* AgCu9 (101) (P4/mmm), slab thickness = 10.2 Å: HSE06 calculated energy gap 0.00 eV
* Zr2Ru2Ir3Rh (Fmmm): r²SCAN mean bond length at the Rh site for 12-fold coordination 2.793 Å
* MnSn4TeSe4 (I4/m): r²SCAN volume per atom 27.3 Å3/atom
* A15 Mo3Sn (Pm-3n): MGGAC density of states N(E) averaged over approximately E_F ± 0.4 eV 0.549 states/eV per atom
* NiPSe3 (C2/m): r2SCAN+rVV10 (remark: not the ground state) volume per atom 21.6 Å3/atom
* NbMoCr4 (F-43m): r²SCAN density of states N(E) averaged over approximately E_F ± 0.4 eV 1.205 states/eV per atom
* Cs2NaInBr6 (Fm-3m), neutral Br vacancy, 30-atom cell: mBEEF calculated max. energy gap near E_F 2.018 eV, calculated energy separation between the highest filled and lowest empty states 0.000 eV
* Pb4SSe3 (P4/mmm), neutral Se vacancy (site 1 of 2), 32-atom cell, from the pure elements: LDA (remark: doubtful: it includes the strain energy of another functional's geometry) E_form 2.43 eV
* Rb3Li2I5 (Immm), Cl-on-I substitution (4-fold site), 1 out of 25: HSE06 calculated max. energy gap near E_F 4.458 eV, calculated energy separation between the highest filled and lowest empty states 4.458 eV
* Hf5CuZn4 (P4/mmm), neutral missing Zn atom (site 2 of 2), supercell size: 40 atoms, reference: pure elements: PET-OMat-S (machine-learned potential) E_form 1.58 eV
* MnRhCl6 (C2): MS-PBEl (remark: doubtful: it includes the strain energy of another functional's geometry) enthalpy of formation -0.80 eV per atom
* Ru2Pt2NiAl5 (P4/mmm): MACE-MPA-0 (machine-learned potential) polycrystalline shear modulus in the Voigt-Reuss-Hill approximation 81.69 GPa, Hill-averaged Young's modulus 215.5 GPa, C11 270.8 GPa, C12 156.5 GPa, C13 158.4 GPa, C33 298.0 GPa
* InAu2SnBi (C2/m): r²SCAN enthalpy of formation -0.10 eV per atom
* BeCd3SeTe3 (Cm): HSE06 polycrystalline shear modulus in the Voigt-Reuss-Hill approximation 17.81 GPa, Hill-averaged Young's modulus 47.16 GPa, isotropic Poisson ratio (VRH) 0.324, longitudinal sound velocity v_l (polycrystalline) 3.505 km s⁻¹, polycrystalline shear wave velocity 1.790 km s⁻¹, elastic Debye temperature θ_D 191.8 K
* Ca2La2Ru (P4/mmm), neutral Ca-on-La antisite, 30-atom cell: SOGGA density of states N(E) averaged over approximately E_F ± 0.4 eV 0.949 states/eV per atom
* MgZr2As2 (100) (P4/mbm), slab thickness = 14.6 Å: GGA-PBEsol γ_surf 1.60 J m-2